Simulation summary

compound & system & functional & remark & ⁹¹Zr anisotropic hyperfine coupling constant b (A∥ = a + 2b) [MHz] \\
\hline
monoclinic zirconium dioxide & oxygen–zirconium divacancy (V$_{\mathrm{O}}$–V$_{\mathrm{Zr}}$), charge -1, spin 1/2, on the O site with 3 Zr at a mean 2.09 Å, about C1 symmetry, nucleus: Zr with 7 O at 2.05 to 2.27 Å, 4.63 Å from the atom with the most spin & r2SCAN on HSE06 geometries & this charge is never the stable one; the isotropic part lacks core polarization; in a test radical the isotropic part was over 25% off the all-electron value & -0.99 \\